Simulation summary

amorphous In-Ga-Zn-O (In:Ga:Zn = 2:1:3), O atom (bonded to 2 In and 2 Zn; 2.81 Å from the defect) at interstitial H (charge -1; as H on metal; nearest metals Zn at 1.7 Å, Ga at 1.8 Å, In at 2.6 Å, Ga at 3.0 Å and Zn at 3.0 Å) / HSE06 on r2SCAN geometries (remark: such values missed their lab check; a learned potential made the glass; usually not the lowest form at this charge) / quadrupole coupling C_Q of ¹⁷O: -3.17 MHz
amorphous In-Ga-Zn-O (In:Ga:Zn = 2:1:1), O atom (bonded to 3 In and 1 Ga at 2.05 to 2.23 Å), undefected host, quenched structure no. 8 / r2SCAN with semicore states (remark: such values missed their lab check; a learned potential made the glass) / quadrupole coupling C_Q of ¹⁷O: 3.06 MHz
amorphous In-Zn mixed oxide with a molar In-to-Zn ratio of 2:1, O atom (neighbours In at 2.16 Å (which has 4 O), In at 2.18 Å (5 O), In at 2.21 Å (6 O), In at 2.21 Å (6 O); 2.53 Å from the defect) at an O vacancy holding one H (charge -1; as H on metal; the missing O was bonded to 3 In; nearest metals In at 1.7 Å, In at 2.3 Å, In at 2.5 Å, In at 3.0 Å and In at 3.0 Å) / DFT (r2SCAN) (remark: such values missed their lab check; a learned potential made the glass; the structure isn't a minimum in HSE06; it may ionize in a larger cell; metals trap two of the electrons, and in HSE06 such forms are almost never as stable as charge +1) / quadrupole coupling C_Q of ¹⁷O: 1.66 MHz / field-gradient asymmetry η: 0.46
a-InGaZnO4 obtained at a quenching rate of 270 K ps⁻¹, O atom (bonded to 2 In and 2 Zn; 3.50 Å from the defect) at an O vacancy with one H 4.6 Å away (charge +1; as H on metal; the missing O was bonded to 1 In and 3 Zn; the metals nearest to the vacant site are Zn at 1.9 Å, Zn at 2.3 Å, In at 2.6 Å, Zn at 2.9 Å and Ga at 3.2 Å) / LAK on r2SCAN geometries (remark: such values missed their lab check; a learned potential made the glass; includes a lasting rearrangement of the glass) / quadrupole coupling C_Q of ¹⁷O: 4.51 MHz
amorphous In-Zn mixed oxide with a molar In-to-Zn ratio of 1:2, O atom (of a hydroxyl; neighbours Zn at 2.03 Å (which has 5 O), Zn at 2.05 Å (4 O), In at 2.26 Å (6 O); H at 0.969 Å; 0.97 Å from the defect) at interstitial H (charge +1; as a hydroxyl; nearest metals Zn at 2.4 Å, Zn at 2.4 Å, Zn at 2.5 Å, Zn at 2.6 Å and In at 2.8 Å) / HSE06 on r2SCAN geometries (remark: such values missed their lab check; a learned potential made the glass) / quadrupole coupling C_Q of ¹⁷O: -6.45 MHz / field-gradient asymmetry η: 0.33
amorphous Ga-Zn mixed oxide with a molar Ga-to-Zn ratio of 1:5, O atom (bonded to 4 Zn; 3.25 Å from the defect) at an O vacancy (charge 0; the missing O was bonded to 1 Ga and 3 Zn; nearest metals Ga at 1.5 Å, Zn at 1.6 Å, Zn at 2.7 Å, Zn at 2.8 Å and Zn at 3.1 Å) / HSE06 on r2SCAN geometries (remark: such values missed their lab check; a learned potential made the glass) / quadrupole coupling C_Q of ¹⁷O: 1.07 MHz
amorphous In-Ga mixed oxide with a molar In-to-Ga ratio of 2:1, O atom (bonded to 4 In at 2.15 to 2.32 Å), undefected host, quenched structure no. 8 / LAK on r2SCAN geometries (remark: such values missed their lab check; a learned potential made the glass) / quadrupole coupling C_Q of ¹⁷O: -2.74 MHz
amorphous In-Ga-Zn oxide (In:Ga:Zn = 2:3:1), O atom (bonded to 3 In; 3.86 Å from the defect) at an O vacancy holding two H (charge 0; as two H on metals; the missing O was bonded to 1 In and 2 Ga; nearest metals Ga at 2.0 Å, In at 2.1 Å, Ga at 2.5 Å, In at 3.0 Å and Ga at 3.4 Å) / LAK on r2SCAN geometries (remark: such values missed their lab check; a learned potential made the glass) / quadrupole coupling C_Q of ¹⁷O: 4.50 MHz
amorphous In-Ga-Zn-O (In:Ga:Zn = 1:4:1), O atom (neighbours Ga at 1.85 Å (which has 4 O), Ga at 1.86 Å (4 O), In at 2.23 Å (5 O); 2.84 Å from the defect) at an O vacancy holding one H (charge +1; as H on metal; the missing O was bonded to 1 In and 2 Ga; nearest metals Ga at 2.1 Å, In at 2.5 Å, Ga at 2.6 Å, Ga at 3.2 Å and Ga at 3.4 Å) / DFT (r2SCAN) (remark: such values missed their lab check; a learned potential made the glass) / quadrupole coupling C_Q of ¹⁷O: 5.96 MHz / field-gradient asymmetry η: 0.21
amorphous Ga-Zn oxide (Ga:Zn = 1:1), O atom (bonded to 2 Ga and 1 Zn; 3.74 Å from the defect) at an O vacancy with one H 2.5 Å away (charge -1; as H on metal; the missing O was bonded to 1 Ga and 2 Zn; the metals nearest to the vacant site are Ga at 1.6 Å, Zn at 1.7 Å, Zn at 2.2 Å, Ga at 2.9 Å and Ga at 3.3 Å) / DFT (r2SCAN) (remark: such values missed their lab check; a learned potential made the glass; metals trap two of the electrons) / quadrupole coupling C_Q of ¹⁷O: 4.49 MHz / field-gradient asymmetry η: 0.38
amorphous In-Ga-Zn-O (In:Ga:Zn = 3:2:1), O atom (bonded to 1 Ga and 2 Zn; 2.86 Å from the defect) at interstitial H (charge -1; as H on metal; nearest metals In at 1.8 Å, Zn at 2.1 Å, Ga at 2.7 Å, Zn at 3.1 Å and Ga at 3.5 Å) / HSE06 on r2SCAN geometries (remark: such values missed their lab check; a learned potential made the glass; usually not the lowest form at this charge) / quadrupole coupling C_Q of ¹⁷O: 4.86 MHz
amorphous Ga-Zn oxide (Ga:Zn = 2:1), O atom (bonded to 2 Ga and 2 Zn; 2.85 Å from the defect) at an O vacancy (charge 0; the missing O was bonded to 2 Ga and 1 Zn; nearest metals Ga at 1.5 Å, Ga at 1.6 Å, Zn at 2.4 Å, Zn at 3.1 Å and Ga at 3.2 Å) / LAK on r2SCAN geometries (remark: such values missed their lab check; a learned potential made the glass) / quadrupole coupling C_Q of ¹⁷O: -2.73 MHz
amorphous Ga-Zn mixed oxide with a molar Ga-to-Zn ratio of 1:2, O atom (bonded to 2 Ga and 1 Zn at 1.83 to 2.04 Å), undefected host, quenched structure no. 4 / LAK on r2SCAN geometries (remark: such values missed their lab check; a learned potential made the glass; the sign means little, as η is near 1) / quadrupole coupling C_Q of ¹⁷O: -4.19 MHz
amorphous In-Ga-Zn-O (In:Ga:Zn = 5:1:6), O atom (bonded to 2 In and 1 Ga; 2.95 Å from the defect) at an O vacancy (charge +2; the missing O was bonded to 2 In and 2 Zn; nearest metals Zn at 2.2 Å, In at 2.2 Å, Zn at 2.6 Å, In at 2.6 Å and Ga at 3.3 Å) / DFT (r2SCAN) (remark: such values missed their lab check; a learned potential made the glass) / quadrupole coupling C_Q of ¹⁷O: 5.02 MHz / field-gradient asymmetry η: 0.16
amorphous In-Ga-Zn-O (In:Ga:Zn = 10:1:1), O atom (bonded to 3 In and 1 Ga; 3.99 Å from the defect) at an O vacancy with one H 2.1 Å away (charge -1; as H on metal; the missing O was bonded to 3 In and 1 Zn; the metals nearest to the vacant site are In at 1.6 Å, In at 1.8 Å, Zn at 2.4 Å, In at 2.8 Å and In at 3.5 Å) / LAK on r2SCAN geometries (remark: such values missed their lab check; a learned potential made the glass; it may ionize in a larger cell; metals trap two of the electrons, and in HSE06 such forms are almost never as stable as charge +1) / quadrupole coupling C_Q of ¹⁷O: -2.37 MHz
amorphous Ga2O3, O atom (bonded to 3 Ga at 1.84 to 2.01 Å), undefected host, quenched structure no. 6 / LAK on r2SCAN geometries (remark: such values missed their lab check; a learned potential made the glass) / quadrupole coupling C_Q of ¹⁷O: 5.67 MHz
amorphous In-Ga-Zn-O (In:Ga:Zn = 2:1:2), O atom (bonded to 2 Ga and 2 Zn; 3.99 Å from the defect) at interstitial H (charge -1; as H on metal; nearest metals Zn at 1.6 Å, In at 1.9 Å, Ga at 3.4 Å, Zn at 3.5 Å and Zn at 3.5 Å) / HSE06 on r2SCAN geometries (remark: such values missed their lab check; a learned potential made the glass; usually not the lowest form at this charge; the sign means little, as η is near 1) / quadrupole coupling C_Q of ¹⁷O: -3.20 MHz
amorphous In-Ga mixed oxide with a molar In-to-Ga ratio of 1:5, O atom (bonded to 3 Ga; 3.16 Å from the defect) at an O vacancy holding one H (charge +1; as H on metal; the missing O was bonded to 3 Ga; nearest metals Ga at 2.0 Å, Ga at 2.1 Å, Ga at 2.2 Å, In at 3.5 Å and In at 3.7 Å) / HSE06 on r2SCAN geometries (remark: such values missed their lab check; a learned potential made the glass) / quadrupole coupling C_Q of ¹⁷O: 5.66 MHz
amorphous In-Ga-Zn-O (In:Ga:Zn = 3:1:1), O atom (bonded to 2 In and 1 Ga at 1.82 to 2.12 Å), undefected host, quenched structure no. 7 / LAK on r2SCAN geometries (remark: such values missed their lab check; a learned potential made the glass) / quadrupole coupling C_Q of ¹⁷O: 5.05 MHz
amorphous In-Ga mixed oxide with a molar In-to-Ga ratio of 1:2, O atom (bonded to 1 In and 2 Ga at 1.83 to 2.11 Å) (the lower in coupling of 2 such), undefected host, quenched structure no. 7 / LAK on r2SCAN geometries (remark: such values missed their lab check; a learned potential made the glass) / quadrupole coupling C_Q of ¹⁷O: 4.42 MHz
amorphous In-Ga-Zn-O (In:Ga:Zn = 1:3:6), O atom (bonded to 1 Ga and 2 Zn; 3.19 Å from the defect) at an O vacancy with one H 2.9 Å away (charge -1; as H on metal; the missing O was bonded to 1 Ga and 3 Zn; the metals nearest to the vacant site are Zn at 1.7 Å, Ga at 1.7 Å, Zn at 1.7 Å, Zn at 2.6 Å and Zn at 2.9 Å) / DFT (r2SCAN) (remark: such values missed their lab check; a learned potential made the glass; metals trap two of the electrons, and in HSE06 such forms are almost never as stable as charge +1) / quadrupole coupling C_Q of ¹⁷O: 4.38 MHz / field-gradient asymmetry η: 0.32
amorphous In-Ga-Zn-O (In:Ga:Zn = 1:2:1), O atom (bonded to 1 In and 3 Ga; 2.64 Å from the defect) at interstitial H (charge +1; as a hydroxyl; nearest metals Ga at 2.3 Å, In at 2.6 Å, Ga at 2.8 Å, Ga at 2.8 Å and Ga at 2.9 Å) / HSE06 on r2SCAN geometries (remark: such values missed their lab check; a learned potential made the glass) / quadrupole coupling C_Q of ¹⁷O: 2.13 MHz
amorphous In-Zn mixed oxide with a molar In-to-Zn ratio of 5:1, O atom (bonded to 4 In; 2.75 Å from the defect) at an O vacancy (charge +2; the missing O was bonded to 2 In and 1 Zn; nearest metals Zn at 2.3 Å, In at 2.5 Å, In at 2.9 Å, Zn at 3.2 Å and In at 3.2 Å) / DFT (r2SCAN) (remark: such values missed their lab check; a learned potential made the glass) / quadrupole coupling C_Q of ¹⁷O: 3.55 MHz / field-gradient asymmetry η: 0.89
amorphous In-Ga-Zn-O (In:Ga:Zn = 1:1:4), O atom (bonded to 4 Zn; 2.89 Å from the defect) at an O vacancy holding two H (charge +2; as one H on metal and a hydroxyl; the missing O was bonded to 1 In, 1 Ga and 2 Zn; nearest metals Ga at 1.9 Å, Zn at 2.0 Å, In at 2.6 Å, Ga at 3.3 Å and Zn at 3.5 Å) / LAK on r2SCAN geometries (remark: such values missed their lab check; a learned potential made the glass; the structure isn't a minimum in HSE06) / quadrupole coupling C_Q of ¹⁷O: 3.27 MHz
amorphous In2O3, O atom (bonded to 4 In; 3.28 Å from the defect) at an O vacancy holding one H (charge +1; as H on metal; the missing O was bonded to 3 In; nearest metals In at 2.1 Å, In at 2.2 Å, In at 2.3 Å, In at 3.1 Å and In at 3.2 Å) / HSE06 on r2SCAN geometries (remark: such values missed their lab check; a learned potential made the glass) / quadrupole coupling C_Q of ¹⁷O: -2.81 MHz